r2SCAN+SOC gives PtY2Si(010) [Amm2, #38] (4.0 Å slab) an electron affinity χ of 2.0 eV.
DFT-PBEsol gives a neutral Fr vacancy in Fr2PdBr6 [Fm-3m] (36-atom cell) (remark: doubtful) a net spin magnetisation per cell of 0.979 μB.
optB86b-vdW predicts that Al substituting for Ga in Pt2NiGa [P4/mmm] (1 in 8) (remark: doubtful: the cells may be in different spin or electronic states, so their differences needn't come from the stated change) has a net spin magnetisation per cell of 4.021 μB.
PBEsol+DMFT gives AlCuF6(11-20) [R-3, #148] (7.3 Å slab) a maximum PM-phase persistent d-shell moment of 1.843 μB and a largest instantaneous d-shell magnetic moment of 1.880 μB.
DFT-PBEsol gives PtCoFe2(100) [I-4m2, #119] (5.4 Å slab) a surface energy of 2.6 J/m^2.
PET-OMat-S (machine-learned potential) gives SnPb4S2Se3 [Cm, #8] (remark: without LO-TO splitting) a maximum zone-center phonon frequency (no LO-TO splitting) of 211 cm-1.
DFT (r2SCAN) gives Bi substituting for Te (next to 1 Cd and 3 Mg) in Mg3Cd3S4Te2 [P3m1] (1 in 8) (remark: doubtful: the moment doesn't fit the electron count, so bands are partly filled on this k-mesh) a net spin magnetisation per cell of 0.779 μB and a largest on-site spin moment of 0.274 μB.
hybrid DFT (HSE06) predicts that ordered LaAs0.5Sb0.5(11-20) [P6_3/mmc, #194] (6.6 Å slab) has a calculated minimum direct band gap of 0.467 eV.
DFT-PBEsol gives Au3CuNi10Ir2 [Pmmm, #47] (remark: doubtful) a net magnetization of 0.2 Bohr magnetons per atom.
DFT (LDA) gives Ag7Au4Sb(110) [C2/m, #12] (11.2 Å slab) an average DOS within approximately ±0.2 eV of the Fermi level of 0.262 states/eV per atom.
DFT (LDA) gives ZnBeS2 [Cm, #8] a calculated energy gap of 2.7 eV.
MS2 predicts that a neutral H interstitial in HfZrO4 [I41/a] (24-atom cell, from the pure elements) (remark: doubtful: it includes the strain energy of another functional's geometry) has a ΔE_f of 3.2 eV.